DFT results

PBE run on SrCe4Rh5 (space group #63) finished: density = 8.39 g cm⁻³, decomposition energy ΔE_d (compound minus competing phases) = 16 meV atom⁻¹, cohesive energy (E_coh) = 5.42 eV atom⁻¹, DOS at the Fermi level = 1.52 per eV per atom